Simulation summary

CaNiAgGe (P4/nmm), Si substitutional on Ge (Si_Ge), on 1 of 8 sublattice sites by PBEsol+DMFT => largest lasting moment of a d shell in the paramagnet 0.063 μB, largest instantaneous moment of a d shell 0.979 μB
AlN (P4_2/mnm), Sc substitutional on Al (Sc_Al), on 1 of 32 sublattice sites by HSE06 hybrid DFT => substitution energy -0.06 eV
Na4CoO4 (P-1), neutral Na vacancy (site 3 of 4), 36-atom cell, from the pure elements by r2SCAN meta-GGA (remark: not the ground state) => formation energy 3.27 eV
FeF2 (C2/m), (110) surface, 6.5 Å film by GGA-PBEsol (remark: not the ground state) => mean distance to the nearest neighbour 1.937 Å, distance between the film's outermost nuclei 5.720 Å, shortest distance between two atoms 1.866 Å
Cs2PtF4Cl2 (I4/mmm), (100) surface, 10.4 Å film by HSE12 => theoretical band gap 4.16 eV
Ra2Si (Fm-3m), (111) surface, 9.3 Å film by r2SCAN meta-GGA => mean distance to the nearest neighbour 3.574 Å, distance between the film's outermost nuclei 7.384 Å, shortest distance between two atoms 3.562 Å
Cu5ZnO8 (I-4m2), Cd substitutional on Cu (Cd_Cu) (4-fold site), on 1 of 10 sublattice sites by HSE06 hybrid DFT (remark: doubtful: it includes the strain energy of another functional's geometry) => substitution energy -1.13 eV
Mg2Pd3Sn (P-3m1), (10-10) surface, 7.8 Å film by PET-OMat-S (machine-learned potential) => surface energy 1.01 J/m²